PET-OMat-S+D3(BJ) (machine-learned potential) gives the yttrium scandium aluminum nitride Y$_2$ScAlN$_4$ (C2/m) (remark: without LO-TO splitting) a top zone-centre optical mode of 622 1/cm.

HSE predicts that the potassium silver ruthenium chloride KAgRuCl$_6$ (P312) (remark: doubtful: the run may have ended in a false, metastable or unconverged electronic or spin state) has a computed electronic band gap of 0.00 eV.

GGA-PBEsol predicts that the indium copper aluminum oxide InCuAl$_2$O$_4$ (P$\bar{6}$m2) ([11$\bar{2}$0] axis strained uniaxially by -1.5%) (remark: without LO-TO splitting) has a top zone-centre optical mode of 789 1/cm.

Stillinger-Weber (force field) predicts that Cd$_4$SSe$_2$Te (P$\bar{4}$m2) ([001] axis strained uniaxially by -1%) has a volume of 28.3 Å3/atom.